rev-vdW-DF2 predicts that the band of the symmetric N-C stretch of CH3 bonded to N (one mode per cell) at the reacting site after the step O-H* + SiMe3(NMe2) → O-SiMe2(NMe2)* + CH4 on a-SiO₂ surface at a coverage of 4.1 OH/nm² (1.5 nm² per periodic cell) (remark: one small patch, and a learned potential made the glass; the product may have lower forms) has a mean length of the bonds involved in the stretch of 1.479 angstrom.
PBEsol predicts that the band of the Mo-O stretch of O bonded to Mo and Si (mixed with the Si-O stretch of O bonded to Mo and Si; one mode per cell) at the reacting site after the step O-H* + MoO2Cl2 → O-MoO2Cl* + HCl on Si(100)-(2×1), with one OH and one H on each dimer, and every OH on the same side of the row (1.2 nm² cell) (remark: the product may have lower forms) has a mean length of the bonds involved in the stretch of 1.860 angstrom.